Calculations on monoclinic Cu2PdF6 (C2/c, no. 15) with r²SCAN yield a volume of 13.4 A^3/atom.